Simulation summary

Within r²SCAN, the (011) surface of B6 Mo1 Ni20 Zn2 (No. 44) (remark: on the second side of (011), next to Ni) is found to have a barrier to splitting adsorbed H2O in r2SCAN of 0.70 eV, a barrier to splitting gaseous H2O in r2SCAN of 0.07 eV, an energy of H2O's fragments side by side in r2SCAN of -1.39 eV and a transition-state energy for splitting H2O in r2SCAN of 0.07 eV.